First-principles data

Ba2Al6O11 (Pnnm), (001) surface, ending in 2 O (out of AlO4) over 2 Al, from the bulk band edges by DFT (r2SCAN) -> valence band maximum below the vacuum level 6.46 eV
Cs4PbO4 (P21/c), (100) surface, ending in Cs over Cs and O, from the bulk band edges by r2SCAN+rVV10 -> valence band maximum below the vacuum level 3.02 eV
Ag2S (Cmcm), (010) surface, ending in S over Ag, from the bulk band edges by hybrid DFT (HSE06) -> valence band maximum below the vacuum level 6.56 eV
Ti3O3N2 (Cmcm), (010)-oriented surface, terminated by 2 O, with 2 Ti beneath, from the bulk band edges by DFT (r2SCAN) -> valence band maximum below the vacuum level 6.69 eV
BaCuTaSe4 (P21/m), (102)-oriented surface, terminated by Se (out of 3 Se), with Cu, Ta, Ba, Se, 2 Se (out of 3 Se) and 3 Se beneath, from the bulk band edges by r2SCAN+rVV10 -> valence band maximum below the vacuum level 4.98 eV
La3FeSiS7 (P63), (11-20)-oriented surface, terminated by a half layer of Fe2Si2S2, with 2 S beneath, from the bulk band edges by DFT (r2SCAN) -> valence band maximum below the vacuum level 4.17 eV
ZrRhBi (F-43m), (100) surface, ending in half a plane of Rh over ZrBi, from the bulk band edges by DFT (r2SCAN) -> valence band maximum below the vacuum level 4.17 eV
Ca3MgTe4 (P4/mmm), (110)-oriented surface, Ca3MgTe4-terminated, with Ca3MgTe4 beneath, from the bulk band edges by r2SCAN+rVV10 -> valence band maximum below the vacuum level 4.70 eV
rock-salt barium oxide (Fm-3m), (110)-oriented surface, BaO-terminated, with BaO beneath, from the bulk band edges by hybrid DFT (HSE06) -> valence band maximum below the vacuum level 3.80 eV; vs lab value: BaO (Fm-3m): ionisation energy = 5 eV (photoemission threshold)
rhombohedral K2Sn2O3, (0001)-oriented surface, terminated by a half layer of K, with Sn beneath, from the bulk band edges by DFT (r2SCAN) -> valence band maximum below the vacuum level 2.57 eV
Cu2CdSiSeS3 (Cm), (111) surface, ending in Cu over S, from the bulk band edges by hybrid DFT (HSE06) -> valence band maximum below the vacuum level 5.99 eV
HgBeS2 (Pna21), (110)-oriented surface, Hg-terminated, with S beneath, from the bulk band edges by hybrid DFT (HSE06) -> valence band maximum below the vacuum level 6.61 eV
BaAgTeF (P4/nmm), (102) surface, ending in AgF over Te, from the bulk band edges by r2SCAN+rVV10 -> valence band maximum below the vacuum level 4.17 eV
SrIn2Se4 (Fddd), (010)-oriented surface, terminated by a half layer of Sr, with Se beneath, from the bulk band edges by hybrid DFT (HSE06) -> valence band maximum below the vacuum level 4.97 eV
Ag2Ga2TeSe3 (C2), (110)-oriented surface, Ag-terminated, with Se beneath, from the bulk band edges by r2SCAN+rVV10 -> valence band maximum below the vacuum level 5.51 eV
SnGe7Te8 (R3m), (11-20)-oriented surface, terminated by a half layer of Ge4Te4, with SnGe3Te4 beneath, from the bulk band edges by r2SCAN+rVV10 -> valence band maximum below the vacuum level 4.41 eV
Hg3BeS4 (I-42m), (102)-oriented surface, S-terminated, with Hg3BeS2 beneath, from the bulk band edges by hybrid DFT (HSE06) -> valence band maximum below the vacuum level 6.32 eV
Cu2Al2SeS3 (C2), (110) surface, ending in Cu over S, from the bulk band edges by DFT (r2SCAN) -> valence band maximum below the vacuum level 5.39 eV
strontium monofluorophosphate (SrPO3F) (P21/c), (010)-oriented surface, O-terminated, with O beneath, from the bulk band edges by hybrid DFT (HSE06) -> valence band maximum below the vacuum level 8.57 eV
Sc2GeO5 (C2/c), (110)-oriented surface, O-terminated, with Ge beneath, from the bulk band edges by hybrid DFT (HSE06) -> valence band maximum below the vacuum level 8.69 eV
Sr2CuGaO3S (P4/nmm), (001)-oriented surface, O-terminated, with Sr beneath, from the bulk band edges by DFT (r2SCAN) -> valence band maximum below the vacuum level 2.75 eV
ErMn2O5 (Pbam), (100)-oriented surface, O-terminated, with O and Er beneath, from the bulk band edges by r2SCAN+U (remark: 4f levels left out) -> valence band maximum below the vacuum level 5.91 eV
Ag2CdSiTeS3 (Cm), (111) surface, ending in Ag over S, from the bulk band edges by hybrid DFT (HSE06) -> valence band maximum below the vacuum level 5.76 eV
C10H8CdClN3O2 (P-1), (100) surface, ending in half a plane of H over H, from the bulk band edges by r2SCAN+rVV10 -> valence band maximum below the vacuum level 5.55 eV
Bi2Cu2O2TeS (P4mm), (101)-oriented surface, S-terminated, with Cu beneath, from the bulk band edges by DFT (r2SCAN) -> valence band maximum below the vacuum level 4.85 eV
barium nitridoborate (Ba3B2N4) (P212121), (011)-oriented surface, Ba-terminated, with N beneath, from the bulk band edges by DFT (r2SCAN) -> valence band maximum below the vacuum level 2.39 eV
Cd3ZnS4 (P-43m), (110)-oriented surface, CdZnS2-terminated, with S beneath, from the bulk band edges by hybrid DFT (HSE06) -> valence band maximum below the vacuum level 6.74 eV
MgCdZn2S4 (I-42m), (110) surface, ending in Zn2S2 over MgCdS2, from the bulk band edges by hybrid DFT (HSE06) -> valence band maximum below the vacuum level 7.09 eV
NbFeSb (F-43m), (111) surface, ending in Sb over Fe, from the bulk band edges by DFT (r2SCAN) -> valence band maximum below the vacuum level 4.93 eV
TaVO4 (I41md), (100)-oriented surface, O-terminated, with TaVO2 beneath, from the bulk band edges by hybrid DFT (HSE06) -> valence band maximum below the vacuum level 7.18 eV
Sc2Se3 (C2/m), (10-1) surface, ending in Sc2Se3 over Sc2Se3, from the bulk band edges by DFT (r2SCAN) -> valence band maximum below the vacuum level 5.45 eV
RbVBr3 (P63cm), (10-10)-oriented surface, terminated by a half layer of Br, with RbVBr beneath, from the bulk band edges by hybrid DFT (HSE06) -> valence band maximum below the vacuum level 6.16 eV